When Ir4VMg3 (No. 123) is calculated with r2SCAN, the average Bader charge of Mg is 1.62 e, the average Bader charge of V is 1.38 e and the average Bader charge of Ir is -1.56 e.

When C15H11NO4S (No. 2) is calculated with r2SCAN+rVV10, the average Bader charge of C is 0.11 e, the average Bader charge of H is 0.17 e, the average Bader charge of O is -1.30 e, the average Bader charge of N is -1.46 e and the average Bader charge of S is 3.22 e.

We ran r2SCAN on IrNi2Fe3 (No. 65) and found that its average Bader charge of Fe is 0.45 e, its average Bader charge of Ni is -0.27 e and its average Bader charge of Ir is -0.82 e.

We ran r2SCAN on Pu2H4Se (No. 166) and found that its average Bader charge of Pu is 1.76 e, its average Bader charge of H is -0.59 e and its average Bader charge of Se is -1.16 e.